Calculated properties

Compound  Space group  System  Theory  Remark  Result
hcp-Ru STGB (20-21)[1-210] with C solute  -  one solute atom per 0.72 nm²  RPBE  the same calculation in r2SCAN missed its lab check  segregation energy at the most stable site, relative to an interstitial site in bulk Ru (negative = favorable segregation) -1.15 eV
CH2C(CH2)NC(CH3)NCCH2* → CH3C(N)NC(CH2)CH2* + CH2C* on Ni-terminated δ-Ni2Si(100) (b < a < c)  -  -  rev-vdW-DF2  -  r(C···N) of the scissile bond in the transition structure 2.02 angstrom; magnitude of the TS imaginary frequency with the slab atoms held fixed 235 1/cm; q_ads(TS), net Bader charge -1.47 e; ZPE correction to Ea,fwd -0.09 eV
4H-SiC  -  Ge_i migration, path: the lowest for long-range travel within one plane, charge +2  HSE06  not checked against measurements  diffusion energy barrier 2.19 eV
Si–Si oxidation in SiH2(OH)–Si(SiH3)3 (Si cluster model) by CH3COOOH(aq)  -  3 further explicit waters, etchant at 1 mol/L, multistep oxidation  LC-ωPBE-D3(BJ)/SMD//B3LYP-D4  this method missed its lab check; in ωB97M-V/SMD it lies below a neighboring minimum, so is no barrier from that side  ΔG‡(TS1) vs. separated reactants (Si–O formation + H transfer, 25 °C) 68.9 kJ/mol
gas-phase reaction Ru(CO)4(NMe3) → Ru(CO)4 + NMe3  -  -  PBE0-D3(BJ)  this method missed its lab check  DH_298 (bond dissociation enthalpy) 102.7 kJ/mol; reaction entropy at 298 K and 1 bar 188 J/(mol K)
In-Zn-O in the amorphous phase (In:Zn at. ratio 1:3)  -  Zn atom (bonded to 5 O; 3.12 Å from the defect) at an O vacancy holding two H (charge 0; as two H on metals; the missing O was bonded to 1 In and 3 Zn; nearest metals Zn at 1.9 Å, Zn at 2.1 Å, Zn at 2.2 Å, In at 2.3 Å and Zn at 3.0 Å)  r2SCAN  such values missed their lab check; a learned potential made the glass  ⁶⁷Zn C_Q 35.4 MHz; ηQ 0.72
Si-terminated NiSi2(111) with one Ni atom 3.8 Å below the surface replaced by W  -  -  BEEF-vdW on rescaled rev-vdW-DF2 geometries  the same calculation in rev-vdW-DF2 missed its lab check on pure metals  E_f(W_Ni) vs. solid W and FM bulk Ni 2.25 eV
polar orthorhombic (space group No. 29) Hf0.5Zr0.5O2 co-substituted with Al (6.25% of cation sites) and Si (3.12% of cation sites) plus compensating O-site vacancies (1.56% of O sites)  -  stress-free, one quasi-random Zr15Hf14Al2SiO63 cell, uniform polarization reversal with oxygen crossing the cation planes, through Pbcm  r2SCAN+rVV10  this method missed its lab check; the polar phase is strongly distorted; real films switch at far lower fields  intrinsic coercive field from max. dE/dP along the path, forward switching 15.0 MV/cm; backward-switching intrinsic Ec, from the steepest gradient of the energy–polarization path 35.4 MV/cm
amorphous In-Ga-Zn oxide (In:Ga:Zn = 1:3:2)  -  O atom (bonded to 2 Ga and 1 Zn at 1.88 to 1.98 Å), defect-free, quenched sample 3  r2SCAN  such values missed their lab check; a learned potential made the glass  ¹⁷O C_Q 3.82 MHz; ηQ 0.37
amorphous SiO2 surface at a coverage of 4.1 OH per nm²  -  C atom (in C16H41HfN4; bonded to 3 H and C; C-C 1.52 Å) of reacted Hf(NEt2)4 (turned into C16H41HfN4 (with H from the slab, on O)), coverage 0.34 per nm²  HSE06 ΔSCF on r2SCAN+rVV10 geometries  not checked against measurements; one small patch, and a learned potential made the glass; the surface is metastable, as it has a lower form; other products may be lower  core-level C 1s binding-energy shift (relative to C bonded to 3 H and C in gaseous Hf(NEt2)4) -0.79 eV
amorphous InGaZnO_x (In/Ga/Zn molar ratio 2/3/1)  -  Zn atom (neighbours O at 1.94, 1.94 and 1.96 Å; nearest metal Zn at 2.57 Å; 1.88 Å from the defect) at an O vacancy (charge +1; the missing O was bonded to 1 In, 1 Ga and 2 Zn; nearest metals Zn at 1.9 Å, Zn at 1.9 Å, Ga at 2.0 Å, In at 2.4 Å and In at 3.3 Å)  r2SCAN  a learned potential made the glass; the structure isn't a minimum in HSE06; this form is never the stable one in HSE06  Ns↑ − Ns↓ in the atom's PAW sphere 0.051 electrons; p-electron spin moment of the atom within its PAW sphere 0.058 electrons; nd↑ − nd↓ in the atom's PAW sphere 0.011 electrons
wurtzite Al0.67Sc0.33N with Be on 4.17% of the cation sites and O on 4.17% of the anion sites  -  stress-free, one quasi-random Al30Sc16Be2N46O2 cell  r2SCAN  the same calculation in r2SCAN+rVV10 missed its lab check  εxx^∞ (x ⊥ c) 4.88; εzz^∞ (z ∥ c) 5.12
gas-phase dissociation Al(SiMe3)Cl⁻ → Al(SiMe3) + Cl⁻  -  -  ωB97M-V//ωB97X-D3(BJ)  not checked against measurements  E_diss at 0 K 1.99 eV
rhombohedral perovskite LaAlO3  -  H_i migration, path: the lowest for long-range travel, charge +1  r2SCAN  rough, as the host's stress is far from linear; a rival form or path lies close; an unconfirmed saddle; not checked against measurements  volume of migration, defined as +∂Em/∂p 0.7 Å3; rate of change of the diffusion barrier with equibiaxial tensile strain in the (001) plane -11 meV/%; minimum strain derivative of the migration barrier over orientations, uniaxial stress along [100] (tensile strain positive) -80 meV/%; maximum strain derivative of the migration barrier over orientations, uniaxial stress along [100] (tensile strain positive) 46 meV/%
gas-phase ligand-exchange reaction InCl3 + AlH(CH3)2 → InHCl2 + Al(CH3)2Cl  -  -  PW6B95-D3(BJ)//ωB97X-D3(BJ)  not checked against measurements  298 K reaction enthalpy -83.6 kJ/mol
scission of surface-bound Zn(C2H5)F into surface-bound ZnF and C2H5 on Mo(110)  -  -  rev-vdW-DF2  this method missed its lab check  transition-state energy relative to the adsorbed reactant 0.05 eV; transition-state energy relative to the gas-phase reactant -1.77 eV
crystalline HfF4  C2/c  etch reaction HfF4(s) + 4 C2H6(g) → Hf(C2H5)4(g) + 4 HF(g)  r2SCAN+rVV10  -  overall reaction energy, normalised to the number of atoms removed 12.88 eV
clean (10-10) surface of AlN  -  recoil ejection of N from the surface, kick 50° from the outward normal at a random open azimuth to the N atom, which has 3 N-Al bonds to the surface and is outermost, 0.93 nm² cell at 0 K  HSE06 on r2SCAN geometries  not checked against measurements  unrelaxed removal energy of neutral N (all atoms fixed) 8.84 eV
gas-phase reaction AsHCl2 → AsCl2 + H  -  -  PBE0-D3(BJ)  -  d(As-H) to the leaving ligand in the reactant 1.527 angstrom; total Wiberg-Mayer bond order to the leaving ligand 0.95; relaxed force constant of the dissociating bond 271 N/m; Q_Bader(L), L = leaving ligand, reactant geometry -0.25 e; unrelaxed electronic dissociation energy 280 kJ/mol
Pt2Al3  P-3m1, no. 164  r2SCAN structure  LAK + Boltzmann transport with a constant mean free path  the same calculation in r2SCAN missed its lab check  nH(295 K) from the magnitude of the mean Hall coefficient 1.43 ×10²² cm⁻³; Hall mobility per nm of mean free path at 295 K 2.53 cm² V⁻¹ s⁻¹
V_O near the Si2N2O/Si(001) interface  -  0.5 Å into the amorphous Si2N2O from interface 2, at a site bonded to 2 Si  r2SCAN  one site in one model; shallow levels aren't counted  charge state stable for all Fermi levels in the Si band gap 0.00 e
gaseous RuI(CO)2  -  name: dicarbonyliodoruthenium  ωB97M-V//ωB97X-D3(BJ)  -  cation relaxation energy (E_relaxed − E_neutral geometry) -0.55 eV; energy change on structural relaxation of the anion after vertical electron attachment -0.18 eV
HfSiO4  I41/amd  Ti on Hf's site next to interstitial H, charge +1, C1 symmetry, local vibrational mode: the 3rd highest of 4, a bend or wag of H across its bond to O, in a phonon gap  HSE06 at r2SCAN's lattice  its lab check passed, but had no case like this  harmonic frequency 772 1/cm
hydroxyl-terminated α-Al2O3(0001) at a bridging OH coverage of 15.3 nm⁻²  -  surface O atom (bonded to 2 Al, and to In of the adsorbate; accepting an H bond from O; level with the adsorbate-free surface's top heavy atom) beside the adsorbed product of the step O-H* + InMe3 → O-InMe2* + CH4, coverage 0.73 per nm²  r2SCAN+rVV10  the product may have lower forms  O-Al bond length (min) 1.79 angstrom; largest bond length d(O–Al) 1.88 angstrom; bond length between surface O and adsorbate In 2.06 angstrom; H···acceptor distance of the hydrogen bond accepted from O 2.08 angstrom